Cl on O's site in amorphous In-Ga oxide (In:Ga = 1:1), mean over sites, Fermi level at the conduction band minimum, against ½Cl2 and ½O2
functional: DD-PBE0
remark: a learned potential made the glass; not checked against measurements; some of its traps are shallow in r2SCAN, and may ionise in a larger cell
E^f (q = -1): 3.28 eV

amorphous In-Ga oxide (In:Ga = 2:1), In atom (neighbours O at 2.10, 2.15, 2.16, 2.20, 2.25 and 2.46 Å; nearest metal In at 3.13 Å; 5.1 Å from the defect) at an O vacancy (charge +1; the missing O was bonded to 2 In and 1 Ga; nearest metals In at 1.8 Å, In at 2.1 Å, Ga at 2.6 Å, Ga at 3.2 Å and Ga at 3.4 Å)
functional: LAK on r2SCAN geometries
remark: a learned potential made the glass; this form is never the stable one in HSE06
s-like net spin within the atom's PAW radius: 0.005 electrons
p component of the local spin magnetization in the PAW sphere: 0.004 electrons
l = 2 spin population in the atom's PAW augmentation sphere: 0.001 electrons

layer of Cl adatoms on the (110) surface of Mo, in-plane cell area 1.12 nm²
functional: optB88-vdW//rev-vdW-DF2
remark: at best metastable in rev-vdW-DF2; a forced packing, past saturation
mean formation energy per adsorbate at 14.3 per nm², against Cl$_{2}$(g): -1.68 eV

cleavage of the Si–Cl bond in the Si(SiH$_{3}$)$_{3}$–Cl cluster model of halogen-etched silicon by HF$_{2}$⁻ in aqueous solution, 3 additional explicit waters, etchant concentration 1 mol/L, associative mechanism, alternative to the lowest-energy path located
functional: DLPNO-CCSD(T)/CBS//B3LYP-D4 plus ωB97M-V/SMD solvation
remark: this method missed its lab check; rough, as a constrained structure stands in for a saddle
maximum Gibbs energy rise from the reactants or any minimum to a later transition state at 25 °C: 61.3 kJ/mol

amorphous InGaZnO4 of low density (4.75 g/cm³), O atom (bonded to 2 In and 2 Zn; 3.27 Å from the defect) at interstitial H (charge -1; as H on metal; nearest metals In at 1.9 Å, In at 1.9 Å, Ga at 3.2 Å, Ga at 3.2 Å and Zn at 3.3 Å)
functional: HSE06 on r2SCAN geometries
remark: such values missed their lab check; a learned potential made the glass; usually not the lowest form at this charge; includes a lasting rearrangement of the glass
¹⁷O quadrupolar coupling constant C_Q: 4.43 MHz

Ru (0001), bare, reaction Hf(NO3)4 → HfN4O12* (with its ring open) at a full inhibitor layer of aniline (bound by aniline → C6H6N* + ½ H2; 1.9 per nm²), 1.57 nm² surface unit cell, gas-phase pressure of 10 Pa
functional: transition-state theory on optB88-vdW//r2SCAN+rVV10
remark: not checked against measurements; from a constrained structure, not a true saddle; with estimated vibrations
Arrhenius parameter E$_{a}$ for the rate constant from the adsorbed state at 250 °C: 0.01 eV
log10 of the rate constant from the adsorbed state in s⁻¹ at 250 °C: 13.0
log10(k_−1/s⁻¹) for the reverse step at 250 °C: -0.7
lg of the reactive collision probability at the surface at 250 °C: 0.0

HfO$_{2}$ glass, reaction Hf-O + NH3 → Hf-NH2 + H-O of one molecule with one Hf-O bond, minimum over the sampled bonds of this type
functional: r2SCAN on r2SCAN+rVV10 geometries
remark: the same calculation in r2SCAN+rVV10 missed its lab check on reaction energies; a learned potential made the glass; the search is unsure in glasses with a metal; the attacked bond doesn't fully break
overall reaction energy from the free gas molecule and guest-free glass to the product (negative if downhill): -0.10 eV

α-quartz silica, complex of tin substituting for silicon and magnesium substituting for silicon ($\mathrm{Sn_{Si}}$–$\mathrm{Mg_{Si}}$), μ$_{tot}$(q = +2) = 2 μB, μ$_{tot}$(q = +1) = 1 μB, q = +1 in a metastable atomic configuration
functional: HISS
remark: it has rearranged away from the named sites; the same atoms are lower as another defect; such values missed their lab check
vertical emission energy for recombination of a conduction band electron with the defect in charge state +2: 6.24 eV
Franck-Condon photoionization energy for hole release from charge +2: 2.73 eV

near-interface oxygen vacancy in the a-HfO$_{2}$/a-In$_{3}$GaZn$_{2}$O$_{8}$ stack with 2 La substituted for 2 Hf next to the vacancy, d$_{int}$ = 0.1 Å (in a-HfO$_{2}$, from interface #1)
functional: HISS
remark: one site in one model; a lower structure may be missing; a hybrid's energy for a metal is a doubtful reference; not checked against measurements
passivation reaction energy (negative if exothermic) exchanging atoms with double hcp La and hcp Hf (Fermi level at mid-gap of amorphous In3GaZn2O8): 5.92 eV

amorphous carbon-doped silicon oxide (SiCOH) with a methyl/Si molar ratio of two thirds (represented by Si$_{27}$C$_{18}$O$_{45}$H$_{54}$), reaction Si-O + HCl → Si-Cl + H-O of one molecule with one Si-O bond, for a single site chosen for its low-energy product, bond length 1.64 Å, the Si under attack bound to 3 O and 1 C and the departing O to 2 Si at 140° to that bond
functional: r2SCAN+rVV10
remark: not checked against measurements; the glass is a bond-switching model
energy of the pre-reaction complex relative to the gas-phase molecule and the bare glass: -0.23 eV

bare Cu2O(111), surface Cu atom (bonded to O; 1.2 Å below the surface's top heavy atom; one of 4 alike)
functional: r2SCAN ΔSCF on r2SCAN+rVV10 geometries
remark: its lab check passed, but had no case like this; another termination may be more stable; the surface is metastable, as it has a lower form; less sure for a transition metal in a compound
ΔBE(Cu 2p3/2) vs. the substrate peak: 0.15 eV
initial-state contribution to the Cu 2p3/2 core-level shift relative to the substrate peak: -0.52 eV
core-hole screening contribution to the Cu 2p3/2 BE shift relative to the substrate signal: 0.67 eV

Li$_{4}$RhH$_{5}$ in I4/mmm, no. 139, after r2SCAN structural relaxation
functional: PBEsol + Boltzmann transport with a constant mean free path
remark: the same calculation in r2SCAN missed its lab check
Hall carrier concentration n$_{H}$ at 295 K (from the magnitude of the mean R$_{H}$): 2.98 ×10²² cm⁻³
Hall-effect mobility at 295 K per nm of carrier mean free path: 1.16 cm2/V·s

gaseous BH2(SiH3), name: (silyl)borane
functional: ωB97X-D3(BJ)
q$_{Hirshfeld}$(B): 0.09 e
Hirshfeld charge on each terminal H atom bonded to the central B: -0.05 e
silyl group charge (Hirshfeld): 0.01 e

aqueous-phase Si–N bond cleavage by H2O, aided by ethylenediamine, in the SiN_x model cluster Si(NH$_{2}$)$_{3}$-NHSiH$_{3}$, 3 extra explicit H2O, [etchant] = 1 M, associative pathway
functional: ωB97M-V/C-PCM//B3LYP-D4
remark: this method missed its lab check; in ωB97M-V/SMD it lies below a neighboring minimum, so is no barrier from that side
ΔG(TS5) vs. separated reactants (H transfer, 25 °C): 60.4 kJ/mol

2H-molybdenum ditelluride, aluminum substituting for molybdenum ($\mathrm{Al_{Mo}}$)
functional: r2SCAN+rVV10
remark: the spin is unsure
no. of unpaired electrons for defect charge -1: 2
no. of unpaired electrons for defect charge -2: 1
on-site magnetic moment of Al in the -1 charge state, integrated over the PAW sphere: -0.01 μB
on-site magnetic moment of Al in the -2 charge state, integrated over the PAW sphere: 0.00 μB

neodymium-doped wurtzite AlN (25% of cation sites), zero pressure, one Al$_{36}$Nd$_{12}$N$_{48}$ SQS
functional: r2SCAN+rVV10
κ$_{⊥}$ (static, perpendicular to c, fixed strain): 11.49
ε$_{∥}$(0) for E ∥ c at fixed strain: 13.58

pristine ($\bar{1}$11) facet of m-ZrO$_{2}$, Hf atom (in C6H18HfN3; bonded to 3 N, and to 3 O of the surface) of the adsorbed product of the step Hf(NMe2)4 → Hf(NMe2)3* + NMe2*, adsorbed at an areal density of 0.75/nm²
functional: PBEsol ΔSCF on r2SCAN+rVV10 geometries
remark: its lab check passed, but had no case like this; its calibration, in a metal, may not carry over; the product may have lower forms; less sure for a transition metal in a compound
Hf 4f7/2 BE (vs. E$_{vac}$ of the adsorbate-free surface, one-point calibration to experiment): 20.62 eV

(001) face of silicon (2×1 structure, rest of the surface covered with H), band of the Si-Cl stretch of Cl bonded to Si (mixed with the antisymmetric Si-C stretch of C bonded to four Si; skeletal bend at C bonded to four Si; the higher in wavenumber of 2 such; one mode per cell) at the reacting site after the step SiH2Cl2(g) → SiH2Cl* + Cl* (at the two atoms of one dimer (bare Si and bare C)), in-plane cell area of 2.4 nm²
functional: GGA-PBEsol
remark: the product may have lower forms
average interatomic distance in the bonds that stretch: 2.061 Å

gaseous CH3CHFCH3, name: 2-fluoropropane
functional: ωB97X-D3(BJ)
zero-point energy correction: 2.626 eV

gaseous MnCl(CO)3⁻, doublet, anion of: tricarbonylchloromanganese
functional: B2GP-PLYP-D3(BJ)//ωB97X-D3(BJ)
remark: spin-contaminated
quartet–doublet electronic energy gap (E$_{Q}$ − E$_{D}$): 1.07 eV

a shorted capacitor of polar (Pca21) Hf0.5Zr0.5O2 (001) between Mo(110) electrodes, 8 cation planes thick, ordered alloy, bcc Mo strained to fit the film, abrupt single-domain model, polarization counted from cubic fluorite, with 1/2 O added and 1/2 H added for each outermost cation at its top interface, polarized toward the top interface, at the interface that the polarization points away from
functional: r2SCAN+rVV10
remark: not checked against measurements
interlayer spacing between the last cation layer of the film and the first electrode layer: 2.79 Å
buckling of the interfacial electrode plane: 0.27 Å
electrode Bader charge (half nearest the interface): 3.04 e/nm²
average net charge on the film's outermost oxygen atoms from Bader analysis: -1.24 e
signed distance from the film's outermost cation plane to its outermost oxygen atom (outward positive): 1.48 Å

Mo_4 on clean NiAl(110), most stable cluster geometry obtained, surface reaction not included
functional: RPBE
remark: the same calculation in r2SCAN+rVV10 missed its lab check
E$_{b}$/n relative to isolated adatoms (positive = attractive): 1.76 eV
formation energy per metal atom (reference: bulk metal): 1.49 eV
average energy per atom needed to remove all atoms of the cluster from the surface to vacuum as free atoms: 4.16 eV
E$_{frag}$ (2 + 2 atoms, fragments adsorbed): 2.29 eV

H$_{2}$ on an amorphous Al$_{2}$O$_{3}$ film surface with [OH] = 7.2 nm⁻², undissociated, 0.90 molecules/nm²
functional: ωB97M-V//r2SCAN+rVV10
remark: not checked against measurements; one small patch, and a learned potential made the glass; the surface is metastable, as it has a lower form
adsorption energy (negative if bound): -0.15 eV

polar orthorhombic (Pca21) ZrO$_{2}$ with Ti on 6.25% of the cation sites, (111) film, -1% biaxial strain, Zr$_{30}$Ti$_{2}$O$_{64}$ SQS cell, single domain, axis 1 = long axis, axis 3 ∥ P (fluorite reference)
functional: r2SCAN+rVV10
remark: not checked against measurements
piezoelectric stress coefficient e$_{33}$: -2.06 C/m²
piezoelectric stress coefficient e$_{31}$: -2.01 C/m²
piezoelectric stress coefficient e$_{32}$: -2.28 C/m²
piezoelectric stress coefficient e$_{15}$: -0.34 C/m²
piezoelectric stress coefficient e$_{24}$: 0.76 C/m²

H:Ge(001)-2×1 with one Sn atom paired with the first atom in its dimer, reaction H* + H* → H2(g) (recombinative desorption) at neighbouring atoms of two dimers in one row (Ge-H and Ge-H), A = 2.56 nm² per surface cell
functional: transition-state theory on HSE06-D3(BJ)//r2SCAN+rVV10
remark: r2SCAN+rVV10 missed its lab check on barriers
log10(k/s⁻¹) at 300 °C: -1.6
log10(k/s⁻¹) at 400 °C: 0.6
log10(k/s⁻¹) at 500 °C: 2.3

3C-SiC in F-43m, Ge on Si's site, in its lowest form at each charge
functional: HSE06 hybrid DFT
remark: not checked against measurements
formation energy change ΔE$_{form}$ of the defect in charge state 0 for a -1.5% hydrostatic change in cell volume: 66 meV
formation energy change ΔE$_{form}$ of the defect in charge state 0 for a +1.5% hydrostatic change in cell volume: -64 meV
E$_{form}$(ε$_{biax}$ = -2%) − E$_{form}$(ε$_{biax}$ = 0), (001) plane, q = 0: 117 meV
E$_{form}$(ε$_{biax}$ = +2%) − E$_{form}$(ε$_{biax}$ = 0), (001) plane, q = 0: -112 meV
ΔE$_{f}$ (q = 0) at -1% strain under uniaxial stress along [110]: 30 meV
ΔE$_{f}$ (q = 0) at +1% strain under uniaxial stress along [110]: -30 meV

dissociation of adsorbed CpH into adsorbed Cp and H on Ir(111)
functional: RPBE//rev-vdW-DF2
remark: not checked against measurements
reaction energy at infinite separation of the adsorbed species: -0.26 eV

gaseous ScCl2(NHMe), name: dichloro(methylamido)scandium
functional: binary-encounter-Bethe (BEB) theory on Hartree-Fock orbitals with an ωB97M-V threshold
remark: not checked against measurements; Hartree-Fock's electronic state may differ from DFT's
Maxwellian electron-impact ionization rate coefficient at T$_{e}$ = 2 eV: 3.1e-16 m³/s
Maxwellian electron-impact ionization rate coefficient at T$_{e}$ = 3 eV: 2.8e-15 m³/s
Maxwellian electron-impact ionization rate coefficient at T$_{e}$ = 5 eV: 1.9e-14 m³/s
Maxwellian electron-impact ionization rate coefficient at T$_{e}$ = 10 eV: 1e-13 m³/s

the reaction tmm* → CH2C(CH)CH2* + H* on Al-terminated RuAl(100), tmm: trimethylenemethane
functional: RPBE//rev-vdW-DF2
remark: not checked against measurements
reaction energy at infinite separation of the adsorbed species: 0.78 eV

gaseous Hf(MeCp)(NMe2), name: (dimethylamido)(methylcyclopentadienyl)hafnium
functional: ωB97M-V//ωB97X-D3(BJ)
remark: not checked against measurements; spin-contaminated
anion vertical electron detachment energy (VEDE): 0.29 eV

amorphous multicomponent oxide with In, Ga and Zn cations in a mole ratio of 3:1:1, O atom (bonded to 3 In; 1.73 Å from the defect) at interstitial H (charge +1; as a hydroxyl; nearest metals Zn at 2.4 Å, In at 2.6 Å, Ga at 2.7 Å, In at 3.1 Å and In at 3.1 Å)
functional: LAK on r2SCAN geometries
remark: such values missed their lab check; a learned potential made the glass; the sign means little, as η is near 1
¹⁷O quadrupolar coupling constant C_Q: 2.54 MHz

amorphous Si$_{3}$N$_{4}$ with 4.3 NH$_{2}$ and 4.3 NH per 100 Å² of surface, tris(acetylacetonato)ruthenium adsorbed, A = 2.33 nm² per cell
functional: rev-vdW-DF2//r2SCAN+rVV10
remark: not checked against measurements; one patch of a glass that a learned potential made; the slab has a lower form
non-dissociative adsorption energy (negative if bound): -0.99 eV